Computed values

GaNbO4 in I41md, (110) surface, 4.6 Å film by r2SCAN => conduction band minimum below the vacuum level 4.26 eV